crystal; case; method; remark; εzz at the film center (relative to bulk at the same in-plane lattice) [%]
short-circuited capacitor of tetragonal P4mm BaTiO3(001) with TiN(001) electrodes; 17 cation planes thick, ending in BaO, rock-salt TiN strained to fit the film, abrupt single-domain model; r²SCAN+rVV10; "not checked against measurements; the electrode is strained by up to 6.1%"; 0.2